First-principles data

## ZnO(10-10) (wurtzite, clean surface), surface Zn atom (bonded to 3 O, and to N of the adsorbate; 0.1 Å above the adsorbate-free surface's top heavy atom; one of 2 alike) beside the adsorbed product of the step ZrCp(NMe2)3 → Zr(C5H5)(NMe2)2* + NMe2*, coverage 0.75 per nm²
HSE06 ΔSCF on r2SCAN+rVV10 geometries results
remark: its lab check passed, but had no case like this; the product may have lower forms
XPS chemical shift of Zn 2p3/2 from the substrate component: -0.21 eV